Calculated properties

Task: estimate the rev-vdW-DF2 result for N substituting for one Al atom at a depth of 4.7 Å in Al(111) (relaxed N position: off-site).
Answer: height of the nitrogen atom over the uppermost atoms of the pristine surface -3.51 Å, off-centre displacement of the nitrogen atom 2.26 Å, closest nitrogen–aluminum contact distance 1.95 Å, net Bader charge of N -2.58 e and largest shift in a host atom's position 0.21 Å

Q: What does PBEsol give for Ti_6 on clean tetragonal W2N(001) (β-Mo2N structure) (remark: the surface is metastable, as it has a lower form; the same calculation in r2SCAN+rVV10 missed its lab check; reactions weren't searched for, so a lower one may exist)?
A: The energy difference E(surface bonds broken) − E(lowest intact form) is -1.29 eV.

Task: estimate the HSE06 on r2SCAN+rVV10 geometries result for titanium-doped Hf0.5Zr0.5O2, antipolar orthorhombic phase (Pbca), dopant concentration 25% of cation sites (zero external stress, random alloy modelled by one Hf12Zr12Ti8O64 SQS) (remark: not checked against measurements).
Answer: calculated band-gap energy (counting any defect levels) 4.2 eV

Task: estimate the HSE06-D3(BJ)//r2SCAN+rVV10 result for the reaction O-H* + MoCl5 → O-MoCl4* + HCl at a full inhibitor layer of iodoethane (bound by EtI + H* → C2H5* + HI; 4.5 per nm²), less one molecule per cell, on amorphous Al2O3 with 7.2 OH per nm² (1.11 nm² cell) (remark: not checked against measurements; one patch of a glass that a learned potential made; the slab has a lower form).
Answer: E_TS relative to the separated reactants -0.19 eV, ΔE‡ (from the adsorbed state) 0.65 eV, shift of the transition-state energy by the inhibitor, inhibited less uninhibited surface, each at its best site 1.26 eV, ΔE_rxn (separated reactants → adsorbed products) -1.24 eV and reaction energy between isolated reactants and isolated products -0.99 eV

Q: What does ωB97X-D3(BJ) give for the post-reaction complex in the gas-phase reaction of HfCl4 with Si(OSiH3)3 to give HfCl3 and SiCl(OSiH3)3 (doublet; second reactant: a molecular model of an E′ centre, which is a threefold Si with an unpaired electron; surface modeled: silica)?
A: The entropy difference ΔS vs. free reactants (298 K, 1 bar) is -186.2 J/(mol K), the length of the additional Hf-O bond between the two reactants is 2.27 Å, the Hf-O Mayer bond order (extra bond between the reactants) is 0.31, the sum of Hirshfeld atomic charges Σq over the fragment from reactant 1 is -0.25 e and the α minus β electron population on the first reactant's atoms is 0.90.

Task: estimate the HSE06 + Boltzmann transport with a constant mean free path result for Ir2Si in Pnma, #62 (r²SCAN geometry, b < a < c setting) (remark: the same calculation in r2SCAN missed its lab check; a component's sign depends on the scattering that is assumed).
Answer: weak-field ordinary Hall coefficient at 295 K with the magnetic field along the a axis 2.50 ×10⁻¹⁰ m³/C, low-field ordinary Hall constant at 295 K for a field applied along the b direction (positive if hole-like) -1.08 ×10⁻¹⁰ m³/C, low-field ordinary Hall coefficient R_H at 295 K for B ∥ c -1.04 ×10⁻¹⁰ m³/C and 295 K ordinary Hall coeff. (low field, avg. over directions, − for electrons, + for holes) 0.124 ×10⁻¹⁰ m³/C

Q: What does transition-state theory on optB88-vdW//r2SCAN+rVV10 give for the reaction N-H* + MoCl5 → N-MoCl4* + HCl at a full inhibitor layer of 2,2,6,6-tetramethyl-3,5-heptanedione (enol) (bound by Hthd + NH2* → C11H19O2* + NH3; 1.7 per nm²), less one molecule per cell, on amorphous Si3N4 with 4.3 NH2 and 4.3 NH per nm² (1.16 nm² cell, gas at 10 Pa) (remark: not checked against measurements; an unconfirmed saddle; its edge-sharing tetrahedra may be unusually reactive; one patch of a glass that a learned potential made; the adsorbed precursor is ionized, so this holds only at about one per cell; the reference layer relaxed to a lower form; the slab has a lower form; with estimated vibrations)?
A: The Arrhenius activation energy for reaction from the adsorbed state (400 °C) is 0.14 eV and the log k (base 10, k in s⁻¹) for the surface reaction from the adsorbed state at 400 °C is 9.5.

Q: What does ωB97M-V/C-PCM//B3LYP-D4 give for HF-mediated Si–N bond breaking with H3O⁺ participation in the Si(NHSiH3)2(NH2)-NHSiH3 cluster model of SiN_x in aqueous media (with 3 extra water molecules treated explicitly, 1 mol L⁻¹ preassembled etchant, via an associative pathway) (remark: this method missed its lab check; probably overstates the barrier, as another protonated group would leave first; ωB97M-V's Si-N barriers are far below those from measured etch rates)?
A: The Gibbs free energy of activation ΔG‡ at 25 °C for the greatest climb from the reactants or any previously reached minimum is 31.1 kJ/mol and the log10 of the reaction rate per bond in 1/s from the Eyring equation at 25 °C with the preassociated etchant complex at 1 M is 7.4.

Q: What does HSE06 (relaxed in HSE06) give for oxygen vacancy in amorphous In–Ga–Zn–O (In:Ga:Zn = 5:1:3) (model 2 (168 atoms/cell), Fermi level at E_C, reservoir ½O2) (remark: a learned potential made the glass; not checked against measurements)?
A: The formation energy E^f[X^q] of the lowest-energy site, q = +2 is 1.60 eV and the formation energy E^f[X^q] of the lowest-energy site, q = 0 is 2.27 eV.

Task: estimate the r2SCAN result for an O atom (of a hydroxyl; neighbours Ga at 1.88 Å (which has 4 O), Ga at 1.96 Å (6 O); H at 1.002 Å; 1.0 Å from the defect) at interstitial H (charge -1; as a hydroxyl; nearest metals Ga at 2.4 Å, Ga at 2.4 Å, Ga at 2.6 Å, In at 2.9 Å and In at 3.1 Å) in amorphous ternary oxide containing indium and gallium in a mole ratio of 1 to 1 (remark: not checked against measurements; a learned potential made the glass; it may ionize in a larger cell; metals trap two of the electrons, and in HSE06 such forms are almost never as stable as charge +1; includes a lasting rearrangement of the glass; without the cell's charged background, about 0.2 eV higher per unit of positive charge; with the core hole its sign may differ).
Answer: O 1s binding energy shift in the initial-state approximation, relative to the O mean in the pristine film 0.33 eV and initial-state O 1s core-level shift (CLS) from the same atom's binding energy in the pristine structure 0.65 eV

Q: What does HSE06 give for the Co interstitial adjacent to substitutional Al in diamond cubic elemental silicon (charge 0, spin 1, about C3v symmetry, nucleus: Al with 4 Si at 2.38 to 2.47 Å and 1 Co at 2.42 Å, part of the defect, 2.42 Å from the atom with the most spin) (remark: the isotropic part lacks core polarization)?
A: The a_iso(²⁷Al) is 2.38 MHz and the ²⁷Al dipolar hyperfine coupling b (A_∥ = a_iso + 2b) is -1.16 MHz.

Task: estimate the PBEsol ΔSCF on r2SCAN+rVV10 geometries result for a C atom (bonded to 3 H and N; one of 6 alike) of intact adsorbed Ga(NMe2)3 on SiO2(101) (α-cristobalite, single SiOH: 4.9 nm⁻²) (areal coverage of 0.61 per square nanometer) (remark: not checked against measurements; at best metastable, as a reacted form is lower).
Answer: core-level C 1s binding-energy shift (relative to C bonded to 3 H and N in gaseous Ga(NMe2)3) 0.21 eV

Task: estimate the PBE0-D3(BJ)//ωB97M-V result for the gas-phase reaction Sn(iPr-amd)2 + H2O → Sn(OH)(iPr-amd) + HiPr-amd (iPr-amd: N,N'-diisopropylacetamidinato) (remark: not checked against measurements; the saddle lies below the separated products; the reactants first form a complex; the barrier from the reactants' complex may be much higher).
Answer: ΔH^‡ at 298 K for one step, referenced to isolated reactants -8.9 kJ/mol

Q: What does harmonic transition-state theory on r2SCAN+rVV10//rev-vdW-DF2 give for the reaction MoO2(CH3)I* + H* → MoO2I* + CH4* on Mo(110) (remark: the same calculation in rev-vdW-DF2 missed its lab check on barriers; the saddle is only one stage's, and another may be higher; DFT didn't follow the whole path)?
A: The log10 of the forward rate constant in s⁻¹ at 200 °C, per site at unit coverages is 5.8, the log10 of the forward rate constant in s⁻¹ at 300 °C, per site at unit coverages is 7.3 and the log10 of the forward rate constant in s⁻¹ at 400 °C, per site at unit coverages is 8.3.

Q: What does HSE06 on r2SCAN geometries give for an O atom (bonded to 2 In and 2 Zn at 1.97 to 2.25 Å) in amorphous ternary oxide containing indium and zinc in a mole ratio of 1 to 5 (defect-free, melt-quenched sample 2) (remark: such values missed their lab check; a learned potential made the glass)?
A: The C_Q(¹⁷O) is 1.65 MHz.

Q: What does rev-vdW-DF2 give for the reaction Co(tmeda)(C2H5)Cl* → Co(tmeda)(C2H4)Cl* + H* on Al/Co-terminated CoAl(110) (tmeda: tetramethylethylenediamine) (remark: the program warned about an electronic state)?
A: The length of the breaking C-H bond in the transition state is 1.56 Å, the imaginary frequency of the transition state (magnitude, rigid slab) is 775 cm^-1, the net charge on the adsorbate at the saddle point (Bader partitioning) is -1.16 e and the ZPE correction to E_a,fwd is -0.13 eV.